Calculated properties

| Compound | Space group | Theory | Remark | Harmonic average of the effective mass of holes over crystal directions [m_e] |
|---|---|---|---|---|
| Mg2HgZn5Se8 | P3m1 | SG4 | - | 0.301 |
| In₂RbCsBr₆ | Cm, no. 8 | optB86b-vdW | doubtful | 1.583 |
| CdLuAlSe3Te | P1 | PBEsol | - | 1.342 |
| Ba4SeTe3 | Pmmm | BLYP | - | 0.456 |